compound; space group; system; theory; remark; result
Cr2Ti2C3; R-3m, rhombohedral; face: (0 0 1), rich: C; PBEsol; -; "γ_(001) (most stable termination, C-rich limit) 2.58 J/m2; work function of the most stable (001) termination in the C-rich limit 4.52 eV"
NdPt3; Pm-3m; (111) surface; RPA, on RPBE's structures; -; E_ads^RPA(CO) -1.61 eV
BiSc2O; P4/nmm, tetragonal; -; r2SCAN+rVV10; -; magnetic moment per atom 0.00 μ_B/atom
α-WSnO4; -; Pd in an interstitial position (Pd_i); the study of a defect (r2SCAN, against HSE06's band edges); -; "defect formation energy at mid-gap under the most favorable growth conditions 2.81 eV; interstitial E_f at EF = Eg/2 (elemental chemical potential) 1.80 eV"
Pd3CaO4; Pm-3n, cubic; -; r2SCAN; -; formation enthalpy -1.35 eV per atom
Y2SbSe; R-3m, rhombohedral; -; r2SCAN; -; "orientationally averaged coefficient of linear thermal expansion αL at 300 K from fully quasiharmonic r²SCAN calculations 12.5 ×10⁻⁶ K⁻¹; proportion of the positive part of the thermal expansion coefficient α at 300 K cancelled by phonons with Grüneisen parameter γ < 0, from the r2SCAN functional 0.00 %"
SnK4O4 (110); P-1, triclinic; -; r2SCAN; perhaps lowered by a distortion; surface energy σ 0.38 J/m2
Er2TeO6; P42/mnm, tetragonal; -; HSE06; -; "mass density 7.78 g/cc; decomposition energy (negative if stable) 59 meV atom⁻¹"
SnInLiSe4; I-4, tetragonal; -; HSE06; -; theoretical energy band gap 2.30 eV
Ni2SrSi; Pmmn, orthorhombic; -; r2SCAN; -; "shear modulus 32 GPa; Young's modulus (Y) 85 GPa"
NiGdGe3; Cmmm, orthorhombic; -; r2SCAN; -; "shear modulus 70 GPa; Young's modulus (Y) 173 GPa"
BeCs2F4 (001); Pnma, orthorhombic; -; band alignment in G0W0 (on r2SCAN's bands); -; "G₀W₀ ionisation potential (IP) 9.75 eV; depth of the G0W0 conduction band minimum below the vacuum level at the most stable surface -1.81 eV"